First-principles data

* Pd₇Fe (Fmmm): DFT-r2SCAN a-axis length 5.512 angstrom, b 5.514 angstrom, lattice parameter c 15.44 angstrom
* Rh₂SrAs₂ (I4/mmm), Sb on the As site (SbAs), 1 in 10: DFT-r2SCAN a-axis length 4.067 angstrom, lattice parameter c 12.26 angstrom, mean distance between the dopant and its 4 nearest neighbours 2.615 angstrom, atomic volume change ΔΩ/Ω_0 1.708 %
* Zn₂Pd₉W (P4/mmm), In on the Pd site (InPd) (site 2 of 4), 1 in 36: DFT-r2SCAN a-axis length 3.881 angstrom, lattice parameter c 11.76 angstrom, mean distance between the dopant and its 12 nearest neighbours 2.780 angstrom, atomic volume change ΔΩ/Ω_0 0.615 %
* CuBiO2 (P-1): DFT-r2SCAN a-axis length 3.595 angstrom, b 5.982 angstrom, lattice parameter c 6.795 angstrom